crystal  method  result
a-SiO₂ model C O diffusion step at site 60 (path O-Si⁴⁺-O, Si-O-Si 131°/129°)  PET-MAD (a learned potential)  energy difference for the hop (final minus initial) 0.177 eV; migration barrier 2.26 eV
B-for-Si substitution at plane 3, site 1 (4-fold coordinated by Si) in a-Ni₀.₅₀Si₀.₅₀-on-Si contact sample 1  a tunnelling model on HSE06 (our DFT code, unrelaxed)  log₁₀[ρc/(Ω cm²)] -9.24
B substituting for Si in atomic layer 1 of the interface between amorphous Ti₀.₅₀Si₀.₅₀ and Si (site 3, coordinated by 2 Ti and 3 Si, sample 15)  a tunnelling model on r2SCAN (our DFT code, on VASP's structure)  log₁₀[ρc/(Ω cm²)] -8.93
Σ7(123) GB in Mo  r2SCAN (VASP, on a learned potential's structure, coarse mesh)  boundary energy γ 2.04 J m⁻²
substitutional B on Si site 1 (2 Ge and 2 Si neighbors) in layer 3 of the a-Ti₀.₅₀(Si,Ge)0.50/Si₀.₅Ge₀.₅ interface (sample 16)  r2SCAN (our DFT code, unrelaxed)  dopant segregation energy referenced to the bulk 0.0902 eV; electron Schottky barrier shift ΔφBn 0.247 eV
a (10-11) grain boundary in Ru with S for its roomy atom  LDA (CP2K, on a learned potential's structure)  specific grain boundary resistance 0.648 fΩ m²
a Σ11(113) grain boundary in Cu with C in hole 1, in a 2-fold cell  DFT-r2SCAN  energy of segregation per defect -0.862 eV; boundary energy γ -0.295 J m⁻²; grain boundary expansion 0.309 angstrom; specific grain boundary resistance 0.5356 fΩ m²
insertion of BF into the H₃Si–NH₂ bond  ωB97M-V (PySCF)  dissociation energy of the complex back to reactants 3.34 kJ mol⁻¹; ΔE‡_ins 24.24 kJ mol⁻¹; ΔE of reaction -257.10 kJ mol⁻¹
oxygen on Pb(111) at +6% strain  BEEF-vdW (Quantum ESPRESSO)  O adsorption energy at 1/4 ML coverage -1.57 eV; work function change at 1/4 ML -0.073 eV; wavenumber of the perpendicular mode of adsorbed O at 1/4 ML 91.2 cm^-1
oxygen on a monolayer of Be on Ni on Be(0001) at +7% strain  PET-MAD (a learned potential)  O adsorption energy at 1/4 ML coverage -5.53 eV; adsorption energy of oxygen on increasing the coverage from 1/4 to 1/2 ML -5.84 eV; differential O chemisorption energy (1/2 → 1 ML) -5.31 eV; wavenumber of the perpendicular mode of adsorbed O at 1/4 ML 458 cm^-1
P hopping along O-Ge(for Si⁴⁺)-O in amorphous SiO2, model D (around 1: Si-O-Si 112° and 124°)  DFT-HSE06  E_f (relative to the atom in c-Si) 1.83 eV; migration barrier 1.38 eV
S substituting for Ge in atomic layer 1 of the interface between amorphous Ti₀.₅₀Ge₀.₅₀ and Ge (site 3, coordinated by 2 Ti and 3 Ge, sample 1)  PET-MAD (a learned potential, unrelaxed)  dopant segregation energy referenced to the bulk -1.50 eV